First-principles data

PBEsol run on AuSn, slab cut parallel to the (10-10) plane, ca. 8 Å thick, outermost tin exchanged for palladium finished: nearest-neighbor distance between a substituted site and the rest of the film = 2.789 Å
LDA run on HfSnO4 [P21/m] finished: unit cell dimension a = 5.842 Å, cell length b = 3.422 Å, lattice constant c = 7.127 Å
PBEsol run on ordered Ta₀.₅Nb₀.₅N [P-6m2, no. 187], neutral Nb-on-Ta antisite defect, 36 atoms per supercell, pure elements as reference finished: energy of formation = -0.01 eV
HSE06@PBE run on ordered MoS₀.₅Se₁.₅ [P-6m2, no. 187] finished: calculated largest gap near EF = 0.853 eV, calculated energy separation between the highest filled and lowest empty states = 0.853 eV
HSE06@PBE run on 6H-germanium carbide, neutral native Ge interstitial, calculated in a cell of 36 atoms finished: calculated largest gap near EF = 0.980 eV, calculated energy separation between the highest filled and lowest empty states = 0.980 eV
HSE03 run on Pb5S4Te [R-3m], (11-20) surface, 8.6 Å film finished: calculated direct band gap = 1.746 eV
MS2 run on rock-salt rubidium chloride(001) surface, film thickness 16.4 Å finished: calculated electronic band gap = 5.43 eV [experiment: bulk RbCl (Fm-3m): band gap = 8.3 eV]
LDA run on zinc-blende Si₀.₅Ge₀.₅ finished: compression modulus = 84 GPa
r2SCAN run on paraguanajuatite (dibismuth triselenide), 2D sheet, thickness 1 layer finished: conduction band minimum below the vacuum level = 4.92 eV
PET-OMAD-S (machine-learned potential) run on RbMo3Te3 [P63/m], (0001) surface, 6.9 Å film finished: surface energy = 0.79 J m⁻²
r2SCAN run on scheelite hafnium germanate(001) surface, film thickness 8.0 Å finished: conduction band minimum below the vacuum level = 3.47 eV
MACE-MPA-0 (machine-learned potential) run on ordered Ba₁.₅Sr₀.₅ZrSnO₆ [I4mm, no. 107] finished: volume = 14.9 A^3/atom
r2SCAN run on KMnFeAs₂ [Cmme, no. 67] (remark: doubtful: it includes the strain energy of another functional's geometry) finished: E_f = -0.32 eV atom⁻¹
PBE run on SnSi3 [R3m], (11-20) surface, 10.2 Å film, hydrogen-capped finished: centre-to-centre vertical distance between the film's highest and lowest atoms other than hydrogen = 8.456 Å, minimum interatomic distance excluding H atoms = 2.363 Å
r2SCAN run on KCaCO₃F [P-6m2, no. 187] finished: E_f = -2.64 eV atom⁻¹
r2SCAN run on CaCuP [P6₃/mmc, no. 194], Si dopant on a P site, 1-in-8 replacement finished: unit cell dimension a = 4.009 Å, lattice constant c = 8.014 Å, average distance from the dopant site to its 3 nearest neighbors = 2.322 Å, volume change per atom = 1.196 %